At the RPBE//rev-vdW-DF2 level, SiH2Cl adsorbed on Ru(0001) (remark: the same calculation in rev-vdW-DF2 missed its lab check; some starts fell apart, so it may be short-lived) shows a ΔE_form with SiH4, HCl and H2 gases as the energy reference of -2.55 eV.

According to r2SCAN, F on O's site in amorphous In-Ga-Zn oxide (In:Ga:Zn = 2:1:3) (at an O site originally bonded to Ga at 1.84 Å, Zn at 2.00 Å, Ga at 2.15 Å, In at 2.18 Å, Fermi level at the conduction band minimum, against ½F2 and ½O2) (remark: a learned potential made the glass; not checked against measurements; one site in one model) has a defect formation energy, q = +1 of -0.86 eV.